Calculated properties

According to r2SCAN, a Ga atom (bonded to 4 O; 3.26 Å from the defect) at an O vacancy (charge +2; the missing O was bonded to 1 In and 3 Zn; nearest metals Zn at 2.1 Å, In at 2.2 Å, Zn at 2.7 Å, Zn at 2.8 Å and Ga at 3.3 Å) in low-density a-InGaZnO4 model with ρ = 5.53 g·cm⁻³ (remark: such values missed their lab check; a learned potential made the glass) has a ⁷¹Ga QCC (C_Q) of -7.9 MHz and an asymmetry parameter of the nuclear quadrupole interaction of 0.29.

According to ωB97M-V/SMD//B3LYP-D4, the intermediate in the aqueous oxidation of the Si-Si bond of SiH2(OH)-Si(OH)3 (a cluster model of silicon) by H2O2 (3 further explicit waters, etchant at 1 mol/L, multistep oxidation; at this point: adduct) has a WBI(Si–Si_leaving) of 0.86, a net atomic charge of the silicon centre from intrinsic atomic orbitals of 0.80 e and a charge of the departing Si atom in the intrinsic atomic orbital basis of 1.45 e.

At the transition-state theory on r²SCAN+rVV10 level, the reaction Ge-O-H* + Hf(NMe2)4 → Ge-O-Hf(NMe2)3* + HNMe2 (next cycle's ligand exchange; following O-H* + GeCl4 → O-GeCl3* + HCl and then O-GeCl3* + H2O → O-GeCl2(OH)* + HCl and then O-GeCl2(OH)* + H2O → O-GeCl(OH)2* + HCl and then O-GeCl(OH)2* + H2O → O-Ge(OH)3* + HCl; the grafted Ge is bonded to one O of the surface) on α-cristobalite SiO2(101) terminated by 4.9 non-geminal single silanol groups per nm² (A = 1.63 nm² per surface cell) (remark: this method missed its lab check on barriers; a barrierless path may exist; a lower path may exist) shows a log₁₀ of the first-order rate constant for reaction from the adsorbed state, in s⁻¹, at 100 °C of 11.3, a log₁₀ of the first-order rate constant for reaction from the adsorbed state, in s⁻¹, at 200 °C of 11.7, a log₁₀ of the first-order rate constant for reaction from the adsorbed state, in s⁻¹, at 300 °C of 12.0 and a log₁₀ of the first-order rate constant for reaction from the adsorbed state, in s⁻¹, at 400 °C of 12.2.

According to HSE06, a Si atom (bonded to 4 Si at 2.33 to 2.34 Å; 2.6 Å from the defect's centre; 8.9 Å into the Si from the interface) at interstitial H (charge -1; 9.0 Å into the Si from the interface) in a stack of 1.5% biaxially compressed SiO2/Si(001) (remark: one small model of the interface) has a silicon partial atomic charge (IAO scheme, ground state) of -0.02 e.

At the PBEsol + Kubo-Greenwood level, atomic site-swapping disorder in Ru2Al3 (I4/mmm) (chemical long-range order 0.50 on a scale from 0 for random to 1 for ordered, stationary atoms, mean over directions) (remark: not checked against measurements; run without spin, though such a defect may be magnetic; a cell changed shape, which a film might not allow) shows a residual resistivity ρ0 of 238 μΩ·cm.

At the r2SCAN level, a Ga atom (bonded to 6 O; to 5 O without the defect; 3.19 Å from the defect) at interstitial H (charge -1; as a hydroxyl; nearest metals Ga at 2.3 Å, Ga at 2.5 Å, In at 2.7 Å, Ga at 2.9 Å and In at 3.1 Å) in amorphous In-Ga mixed oxide with a molar In-to-Ga ratio of 1:2 (remark: not checked against measurements; a learned potential made the glass; metals trap two of the electrons, and in HSE06 such forms are almost never as stable as charge +1; without the cell's charged background, about 0.2 eV higher per unit of positive charge; with the core hole its sign may differ) shows an initial-state gallium 1s core-electron binding energy minus its mean value in the film without defects of -0.57 eV and a Ga 1s binding energy shift in the initial-state approximation, relative to the same atom without the defect of 0.09 eV.

According to HSE06 ΔSCF on r²SCAN geometries, an oxygen substitutional on nitrogen neighboring a nitrogen vacancy defect (O_N–Vac_N) in wurtzite GaN (charge 0, atom: Ga with 2 N at 2.00 Å, 1 O at 2.20 Å and 1 Ga at 2.65 Å, 1.7 Å from the defect) (remark: such values missed their lab check, which had only other elements) has a Ga 2p binding energy shift with respect to the pristine bulk of -0.11 eV.

According to scalar-relativistic r²SCAN, an isolated neutral Se–Ba atom pair (lowest state found, V(r)/(Z_1Z_2e²/4πε_0r)) (remark: not checked against measurements) has a Coulomb screening function at an internuclear distance of 2.2 Å of -0.000198 and a Coulomb screening function at an internuclear distance of 2.4 Å of -0.000355.

According to r²SCAN+rVV10, Ga-substituted wurtzite Al0.67Sc0.33N (8.33% cation-site substitution) ((0001) film with εxx = εyy = -2% in the film plane, one Al28Sc16Ga4N48 SQS supercell, all dipoles reversed together via the layered hexagonal structure) (remark: not checked against measurements) has a polarization switching barrier of 392.4 meV per formula unit and a reaction energy of polarization switching, E_final − E_initial, without dopant rearrangement of 1.5 meV per formula unit.

According to PBEsol ΔSCF on HSE06 geometries, the mean line of the regular O atoms inside the amorphous La2O3 in a stack of amorphous La2O3/amorphous HfO2 heterostructure (remark: one small model of the interface) has an O 1s photoelectron binding energy Eb (from the a-La2O3 valence-band top, scale anchored to one experimental line) of 527.84 eV.

According to transition-state theory on r²SCAN+rVV10, the reaction N-H* + HfCl4 → N-HfCl3* + HCl at a full inhibitor layer of 1,2,4-triazole (bound by triazole + NH2* → C2H2N3* + NH3; 3.4 per nm²), less one molecule per cell, on amorphous Si3N4 with 4.3 NH2 and 4.3 NH per nm² (1.16 nm² cell, gas at 10 Pa) (remark: not checked against measurements; an unconfirmed saddle; its edge-sharing tetrahedra may be unusually reactive; one patch of a glass that a learned potential made; the slab has a lower form; with estimated vibrations) has a log10 of the net turnover frequency in s⁻¹ at 150 °C, neglecting competing reactions of -16.2, a log10 of the net turnover frequency in s⁻¹ at 250 °C, neglecting competing reactions of -10.7 and a log10 of the net turnover frequency in s⁻¹ at 350 °C, neglecting competing reactions of -7.0.

According to rev-vdW-DF2, the SiI2OC(CH3)(CHC(CH3)(O)) adsorbate on the Si-terminated IrSi(011) slab (bulk lattice constants b < a < c) has a shortest O–Si bond length between adsorbate and surface of 1.71 Å, a shortest C–Si bond length between adsorbate and surface of 1.98 Å, a shortest Si–Ir bond length between adsorbate and surface of 2.29 Å, a shortest I–Si bond length between adsorbate and surface of 2.69 Å, a maximum C-C bond length within the adsorbate of 1.52 Å and a longest C–O bond in the adsorbed species of 1.46 Å.

At the harmonic transition-state theory on r²SCAN+rVV10//rev-vdW-DF2 level, cleavage of hydrogen from surface-bound CH2CC, with CHCC and H both staying adsorbed, on RuAl(100) terminated by aluminum (remark: the same calculation in rev-vdW-DF2 missed its lab check on barriers) shows a log10(k1/s⁻¹), forward step, T = 200 °C of 2.2, a log10(k1/s⁻¹), forward step, T = 300 °C of 4.2, a log10(k1/s⁻¹), forward step, T = 400 °C of 5.7 and a log10(k_rev/s⁻¹) at 300 °C, per site at unit coverages of 7.4.

According to rev-vdW-DF2, MoOF2 on Mo(321) (remark: this method missed its lab check on binding energies; some starts fell apart, so it may be short-lived) has a Gibbs adsorption energy within the harmonic approximation at 200 °C and 10 Pa of -4.01 eV, a Gibbs adsorption energy within the harmonic approximation at 300 °C and 10 Pa of -3.71 eV and a Gibbs adsorption energy within the harmonic approximation at 400 °C and 10 Pa of -3.41 eV.

At the rev-vdW-DF2 level, the reaction CH2NC* → CHNC* + H* on Sc/Si-terminated ScSi(010) (axes c < a < b) (remark: not checked against measurements; the program warned about an electronic state) shows a ΔE_rxn (species adsorbed separately) of 0.32 eV.

At the PBEsol level, interstitial palladium (Pd_i) diffusion in monoclinic Ga2O3 (path: the lowest for long-range travel along one line, charge +2) (remark: a rival form or path lies close; not checked against measurements) shows a ΔVm (> 0 if the migration barrier rises under compression) of 3.0 Å^3, a dE_m/dε for in-plane biaxial strain, (001) plane (ε > 0 in tension) of -111 meV/% and a strain coefficient of the migration energy under uniaxial tension along [100] of -46 meV/%.

At the HSE06 ΔSCF on r²SCAN geometries level, O on C's site next to O on C's site in 4H-SiC (P63mc) (4H polytype, charge 0, on the C site with 4 Si at 1.88 to 1.90 Å, atom: O with 2 Si at 1.67 to 1.72 Å, part of the defect) (remark: such values missed their lab check) shows an O 1s binding energy minus that of oxygen substituting for carbon in charge state +2 of -3.03 eV.

At the LAK on r²SCAN geometries level, an H atom (neighbours Zn at 1.57 Å (which has 3 O), Zn at 1.72 Å (3 O); nearest O at 2.89 and 2.90 Å) at an O vacancy holding two H (charge 0; as two H on metals; the missing O was bonded to 1 Ga and 3 Zn; nearest metals Zn at 2.0 Å, Zn at 2.1 Å, Ga at 2.6 Å, Zn at 2.8 Å and Zn at 3.3 Å) in amorphous 1:3:6 indium-gallium-zinc oxide (remark: such values missed their lab check, which had only other elements; a learned potential made the glass) shows a ²H C_Q of 0.070 MHz and an asymmetry parameter of the nuclear quadrupole interaction of 0.51.

At the r²SCAN+rVV10 level, the reaction H(g) + Cl* → HCl(g) (abstraction by a radical) at a surface Si atom on chlorine-passivated silicon (001) 2×1 surface at −1.5% strain parallel to the surface (A = 2.29 nm² per surface cell) (remark: this method missed its lab check on barriers) shows a surface reaction barrier from the adsorbed reactant, E_act of 0.23 eV, a ΔETS with reactants at infinite separation as reference of 0.18 eV, an Ea,rev (from adsorbed products) of 0.77 eV and an overall activation energy, largest rise from any state to a later one, with desorption included of 0.23 eV.

At the HSE06 (partly with r²SCAN force constants) + T-matrix and Boltzmann transport level, interstitial Al in C (Fd-3m) (charge +2, 1 unpaired electron, no free-carrier scattering, 1e20 defects/cm³) (remark: the same calculation in r2SCAN missed its lab check on dopants that give free carriers; leaves out scattering by the defect's spin or reorientation; from a small supercell, whose images affect the defect strongly) shows a drop in κ_lat at T = 300 K of 75 % and an increase in thermal resistivity at 300 K of 1.1 m K/kW.

According to r²SCAN + Landauer transport, the hcp Ru(0001) / one sheet of graphene / CsCl-type NiAl(110) junction (bottom→top, matched at 15:18:8 surface cells, ≤ 2.6% strain, relative twists 18° then 19° between adjacent close-packed rows, zigzag edge direction of the sheet) (remark: this method missed its lab check on sharp joins of pure metals; an idealized interface; a lower structure may exist) has an AR of 6.44 fΩ m², a ⟨R⟩ for electrons impinging from the bottom Ru lead of 91.9 %, a mean electron reflection probability, upper NiAl side of 86.5 % and a G/A (Landauer) of 0.1385 ×10¹⁵ S/m².

According to rev-vdW-DF2//r²SCAN+rVV10, bis(ethylbenzene)molybdenum adsorbed on a full inhibitor layer of butylphosphonic acid (bound by BuPO3H2 + OH* → PC4H10O3* + H2O; 5.4 per nm²) on amorphous Al2O3 film surface with an areal OH density of 7.2/nm² (A = 1.11 nm² per cell) (remark: not checked against measurements; crowded by its periodic images; one patch of a glass that a learned potential made; the reference layer relaxed to a lower form; the slab has a lower form) has an adsorption energy of the intact molecule, negative when bound of -0.70 eV.

According to r²SCAN+rVV10//rev-vdW-DF2, the elementary step cyclo[C(CHC)CHCHCHCH]* + O* -> cyclo[C(CHC)CCHCHCH]* + OH* on the Ru(0001) surface (remark: the same calculation in rev-vdW-DF2 missed its lab check) has an activation energy Ea (reference: reactants adsorbed separately) of 2.00 eV.

At the B2GP-PLYP-D3(BJ)//ωB97X-D3(BJ) level, the gas-phase ion-pair formation e⁻ + BBr3(OMe2) → BBr2(OMe2)⁺ + Br⁻ + e⁻ (remark: not checked against measurements) shows a thermodynamic energy threshold E_thr at 0 K of 6.05 eV.